At the GGA-PBEsol level, a single Ge adatom on Pd(111) shows a distance to the nearest Pd atom (at its lowest site) of 2.37 Å, a height above the clean surface's outermost atom (at its lowest site) of 1.75 Å, a Bader charge (at its lowest site) of 0.56 e, a magnitude of its Hirshfeld spin moment (at its lowest site) of 0.00 μB and an energy in the hcp hollow less that in the fcc hollow of -0.048 eV.